Simulation summary

Mn_2 on unpassivated Si(100) p(2×2) (buckled-dimer reconstruction), lowest-energy structure found, unreacted with the surface by HSE06+D3(BJ)//r2SCAN+rVV10 (remark: the same calculation in r2SCAN+rVV10 missed its lab check; the intact adatom is only metastable) → cluster binding energy per atom vs. separated adatoms on the surface (positive = bound) 0.36 eV, adatom detachment energy (one atom, final state an isolated adatom) 0.73 eV
Sn_n (n = 4) on O-precovered W(110) (½ ML O in threefold hollows, 2×1 periodicity), lowest-energy structure found, unreacted with the surface by RPBE (remark: the same calculation in r2SCAN+rVV10 missed its lab check; a larger cell may hold a lower, longer shape; the flat form isn't level) → cluster binding energy per atom vs. separated adatoms on the surface (positive = bound) -0.14 eV, adatom detachment energy (one atom, final state an isolated adatom) -0.46 eV, average energy per atom needed to remove all atoms of the cluster from the surface to vacuum as free atoms 2.69 eV, splitting energy into 2-atom + 2-atom adsorbed clusters -0.54 eV
In_4 cluster supported on a MoSe₂ monolayer, lowest-energy structure found, unreacted with the surface by r2SCAN+rVV10 (remark: this method missed its lab check) → cluster binding energy per atom vs. separated adatoms on the surface (positive = bound) 0.55 eV, adatom detachment energy (one atom, final state an isolated adatom) 1.23 eV, average energy per atom needed to remove all atoms of the cluster from the surface to vacuum as free atoms 1.76 eV, splitting energy into 2-atom + 2-atom adsorbed clusters 1.57 eV
Mg_5 adsorbed on pristine β-Si₃N₄(0001), lowest-energy structure found, unreacted with the surface by rev-vdW-DF2 (remark: the same calculation in r2SCAN+rVV10 missed its lab check; an atom lies within the surface; the intact adatom is only metastable; a cluster changed between flat and heaped in this method; the surface is metastable, as it has a lower form; the flat form isn't level) → cluster binding energy per atom vs. separated adatoms on the surface (positive = bound) -0.05 eV, adatom detachment energy (one atom, final state an isolated adatom) -0.60 eV
Zn2 supported on 4H-SiC(0001) with one H bonded to every surface Si atom, lowest-energy structure found, unreacted with the surface by rev-vdW-DF2 (remark: the same calculation in r2SCAN+rVV10 missed its lab check) → cluster binding energy per atom vs. separated adatoms on the surface (positive = bound) 0.02 eV, adatom detachment energy (one atom, final state an isolated adatom) 0.05 eV, formation energy per metal atom (reference: bulk metal) 0.99 eV, average energy per atom needed to remove all atoms of the cluster from the surface to vacuum as free atoms 0.12 eV
cluster of 5 aluminum atoms on the bare (001) face of C54 TiSi₂, lowest-energy structure found, unreacted with the surface by r2SCAN+rVV10 (remark: this method missed its lab check; rests on an intact structure that is metastable against reacting with the surface; the thin slab distorts; the surface is metastable, as it has a lower form) → cluster binding energy per atom vs. separated adatoms on the surface (positive = bound) 0.42 eV, adatom detachment energy (one atom, final state an isolated adatom) 0.45 eV
5-atom Co cluster on bare CoSi2(111), ending in a Si-Co-Si trilayer, lowest-energy structure found, unreacted with the surface by RPBE (remark: the same calculation in r2SCAN+rVV10 missed its lab check; the flat form isn't level) → cluster binding energy per atom vs. separated adatoms on the surface (positive = bound) -0.64 eV, adatom detachment energy (one atom, final state an isolated adatom) -1.82 eV, formation energy per metal atom (reference: bulk metal) 0.12 eV, average energy per atom needed to remove all atoms of the cluster from the surface to vacuum as free atoms 4.23 eV, splitting energy into 3-atom + 2-atom adsorbed clusters -0.23 eV
a 5-atom Fe cluster on α-cristobalite SiO2(101) with 2.4 OSiMe3 and 2.4 OH per nm², lowest form found, unreacted with the surface by r2SCAN+rVV10 (remark: this method missed its lab check; may include a change of the surface itself; an atom lies within the surface; includes the cost of raising sunken adatoms to the surface; rests on an intact structure that is metastable against reacting with the surface) → cluster binding energy per atom vs. separated adatoms on the surface (positive = bound) 1.76 eV, adatom detachment energy (one atom, final state an isolated adatom) 2.54 eV
Re_4 cluster on the clean TaC(100) surface, lowest-energy structure found, unreacted with the surface by r2SCAN+rVV10 (remark: this method missed its lab check) → cluster binding energy per atom vs. separated adatoms on the surface (positive = bound) 1.86 eV, adatom detachment energy (one atom, final state an isolated adatom) 3.37 eV, formation energy per metal atom (reference: bulk metal) 1.78 eV, average energy per atom needed to remove all atoms of the cluster from the surface to vacuum as free atoms 6.18 eV, splitting energy into 2-atom + 2-atom adsorbed clusters 3.41 eV
Zn_6 cluster on Ru(0001) fully covered with H occupying the fcc hollow sites, lowest-energy structure found, unreacted with the surface by r2SCAN+rVV10 (remark: this method missed its lab check; a larger cell may hold a lower, longer shape; rests on an intact structure that is metastable against reacting with the surface) → cluster binding energy per atom vs. separated adatoms on the surface (positive = bound) 0.57 eV, adatom detachment energy (one atom, final state an isolated adatom) 0.70 eV, formation energy per metal atom (reference: bulk metal) 0.41 eV, average energy per atom needed to remove all atoms of the cluster from the surface to vacuum as free atoms 1.27 eV, splitting energy into 4-atom + 2-atom adsorbed clusters 0.69 eV, splitting energy into 3-atom + 3-atom adsorbed clusters 0.56 eV
Re_2/graphene, lowest-energy structure found, unreacted with the surface by PBEsol (remark: the same calculation in r2SCAN+rVV10 missed its lab check) → cluster binding energy per atom vs. separated adatoms on the surface (positive = bound) 2.59 eV, adatom detachment energy (one atom, final state an isolated adatom) 5.18 eV
Mn_3/WC(0001)-W (clean surface, W-terminated), lowest-energy structure found, unreacted with the surface by RPBE (remark: the same calculation in r2SCAN+rVV10 missed its lab check) → cluster binding energy per atom vs. separated adatoms on the surface (positive = bound) 0.32 eV, adatom detachment energy (one atom, final state an isolated adatom) 0.78 eV, average energy per atom needed to remove all atoms of the cluster from the surface to vacuum as free atoms 2.88 eV